{"formula": "a free-standing (111) film of 3 cation layers cut from polar orthorhombic (Pca21) HfO2", "case": "polar axis c, with 4 × (O replaced by 2 F) on each face per 45 Å² cell", "xc": "one-shot HSE06 on r²SCAN+rVV10 orbitals and geometries", "remark": "not checked against measurements; includes the effect of the field from its faces' net charge; it may have no barrier to the lower form; only metastable", "area-normalized excess energy ΔE/2A (average of both faces, relative to the crystal and free HF and H2O at 0 K) [J m-2]": -0.765, "energy above the monoclinic bulk (space group P21/c), with HF and H2O referenced to the free molecules at 0 K [meV per cation]": -285.5, "E_sub per substitution of 2 F for one O on the pristine slab, using HF and producing H2O (negative when energetically favoured) [eV]": -1.440}